First-principles data

compound & space group & case & functional & softest optical mode frequency at q = 0 (negative if unstable) [1/cm] \\
\hline
Zn2PbSiSbP3 & P1, no. 1 & - & PET-MAD-S 1.6 (machine-learned potential) & 66.94 \\
AuCuIn2O4 & P-6m2, no. 187 & external pressure of 4 GPa & HSE06 hybrid DFT & 33.53 \\
Ba2PBr & R-3m, no. 166 & fixed Ba2PCl cell & PET-OMat-S (machine-learned potential) & 72.69 \\
carbon dioxide & Pnma, no. 62 & - & rVV10 & 46.58 \\
Te2As2S & R-3m & - & r²SCAN+D3(BJ) & 47.25 \\
MgRuGa & Pmmm, no. 47 & +2.4% equibiaxial strain in (100) & r2SCAN meta-GGA & 140.7 \\
CaTiIr & P4/nmm & - & PET-OMat-S (machine-learned potential) & 92.02 \\
PtSSe & C2/m, no. 12 & - & PET-OMat-S+D3(BJ) (machine-learned potential) & 101.1 \\